Calculated properties

formula; space group; case; method; enthalpy of formation [eV/atom]
ZnMn₂S₄; Fd3̄m; -; r2SCAN; -0.9
MnPt₀.₅Rh₀.₅; Pm3̄m; random-alloy phase; r2SCAN; -0.6